crystal, symmetry, functional, result
Mg2AuInSe4, I-42m, r2SCAN+rVV10, Au-site Vzz 2.68 ×10²¹ V/m²; asymmetry parameter η of the Au EFG tensor 0.00
LaIrZnGe2, I-4m2, r²SCAN, Ir-site Vzz -7.84 ×10²¹ V/m²; asymmetry parameter η of the Ir EFG tensor 0.00
Hf3NiIr2ZnAl2, Amm2, r²SCAN, Ir-site Vzz 38.7 ×10²¹ V/m²; asymmetry parameter η of the Ir EFG tensor 0.10
Ca8CuZn2, C2/m, r²SCAN, Cu-site Vzz 1.08 ×10²¹ V/m²; asymmetry parameter η of the Cu EFG tensor 0.59; absolute value of eQV_zz/h at the copper nucleus 5.74 MHz; highest Cu NQR frequency 3.03 MHz; Zn-site Vzz -2.50 ×10²¹ V/m²; asymmetry parameter η of the Zn EFG tensor 0.31
RhPtZnGa, Pmmm, r²SCAN, Pt-site Vzz 19.8 ×10²¹ V/m²; asymmetry parameter η of the Pt EFG tensor 0.43
LiSrMgAu2, I-4m2, r²SCAN, Au-site Vzz -23.4 ×10²¹ V/m²; asymmetry parameter η of the Au EFG tensor 0.49; absolute value of eQV_zz/h at the gold nucleus 309 MHz
La3CuAu2, Cmmm, r²SCAN, Au-site Vzz 2.46 ×10²¹ V/m²; asymmetry parameter η of the Au EFG tensor 0.33
Sc3Ir2, P-3m1, r²SCAN, Ir-site Vzz -9.58 ×10²¹ V/m²; asymmetry parameter η of the Ir EFG tensor 0.00; absolute value of eQV_zz/h at the iridium nucleus 189 MHz; highest Ir NQR frequency 94.5 MHz
Ca2FePt2, Immm, r²SCAN, Pt-site Vzz -31.6 ×10²¹ V/m²; asymmetry parameter η of the Pt EFG tensor 0.71
Ti11Pt4Zn9, Cmmm, r²SCAN, Pt-site Vzz 21.2 ×10²¹ V/m²; asymmetry parameter η of the Pt EFG tensor 0.56
NiRuPt2, Pmmm, r²SCAN, Pt-site Vzz 4.84 ×10²¹ V/m²; asymmetry parameter η of the Pt EFG tensor 0.02
RhPt2Ag, P4/mmm, r²SCAN, Pt-site Vzz 2.10 ×10²¹ V/m²; asymmetry parameter η of the Pt EFG tensor 0.00
Y2PtAuIn4, Amm2, r²SCAN, Pt-site Vzz 12.2 ×10²¹ V/m²; asymmetry parameter η of the Pt EFG tensor 0.09; Au-site Vzz 11.4 ×10²¹ V/m²; asymmetry parameter η of the Au EFG tensor 0.44; absolute value of eQV_zz/h at the gold nucleus 151 MHz; highest Au NQR frequency 77.8 MHz
BaPtIn, P213, r²SCAN, Pt-site Vzz 27.8 ×10²¹ V/m²; asymmetry parameter η of the Pt EFG tensor 0.00
Hf4CoPt, I422, r²SCAN, Hf-site Vzz 19.0 ×10²¹ V/m²; asymmetry parameter η of the Hf EFG tensor 0.81; absolute value of eQV_zz/h at the hafnium nucleus 1546 MHz; highest Hf NQR frequency 308 MHz
HgSn2Bi2, C2/m, r2SCAN+rVV10, Hg-site Vzz -6.39 ×10²¹ V/m²; asymmetry parameter η of the Hg EFG tensor 0.59; absolute value of eQV_zz/h at the mercury nucleus 59.8 MHz; highest Hg NQR frequency 31.6 MHz